Calculations on VRu2Zn (Fm-3m) (at 10 GPa) with MS2 yield a DOS near EF (about ±0.2 eV) of 0.831 states/eV per atom and a Fermi-surface average of vF of 3.424 10⁵ m/s.

Calculations on PF3 (Ama2) (at 0.5 GPa) with r2SCAN+D3(BJ) yield a crystallographic density Dx of 2.257 g/cc, a mean NN distance of 1.581 Å, a minimum distance from P to its nearest neighbors of 1.580 Å and a longest P–X distance (X = first-shell neighbor) of 1.584 Å.

Calculations on MnRuAl (P4/nmm) with rMS-RPBEl yield an E_f of -0.24 eV per atom.

Calculations on Cs2RbGaF6 (R-3) with PBEsol (remark: without LO-TO splitting) yield a top zone-centre optical mode of 513 cm-1.

With Tersoff (force field), we obtain for Ge7Si3 (R3m) (under biaxial strain of +0.8% in the (11-20) plane) a strain energy per atom of 1.580 meV atom⁻¹ and an average in-plane normal stress (+ tensile, − compressive) of 1.434 GPa.

Calculations on TaSi4C3Ge2 (Cm) with GFN1-xTB (tight binding) (remark: doubtful: it relaxed to a cell whose proportions differ from the given one's by over 8%) yield a DOS near EF (about ±0.2 eV) of 0.503 states/eV per atom.

Calculations on KAgSO4 (I-4) with HSE06 yield a calculated bandgap energy of 4.67 eV.

Calculations on Al2Te3 (Cc) (under 1.5 GPa) with PBEsol yield an atomic volume of 29.6 Å³ per atom.

Calculations on CoCuPd8 (Cmmm) with SevenNet-0 (machine-learned potential) yield an atomic volume of 14.7 Å³ per atom.

Calculations on TiZrGe (Ima2) with HSE06 (remark: doubtful: it includes the strain energy of another functional's geometry) yield an E_f of -0.69 eV per atom.

With PET-OMat-S (machine-learned potential), we obtain for Y2ZnAl (Fm-3m) an atomic volume of 23.2 Å³ per atom.

Calculations on Ba2SrCaS4 (P2/m) (+2.25% uniaxial strain parallel to [100]) with HSE06 yield an atomic volume of 29.3 Å³ per atom.

Calculations on Ca4AuGa (P4/mmm) with HSE06 yield a calculated bandgap energy of 0.00 eV.

With PBEsol, we obtain for Zn2Sc3InO8 (R-3m) (on the lattice of Zn2Al3InO8) a calculated smallest valence-to-conduction band gap at the same k-point of 3.213 eV.

With r²SCAN, we obtain for LuZr3 (P4/mmm) (remark: without LO-TO splitting) a top zone-centre optical mode of 171 cm-1.

Calculations on Hf2TiN3 (Immm) with PBEsol (remark: without LO-TO splitting) yield a top zone-centre optical mode of 584 cm-1.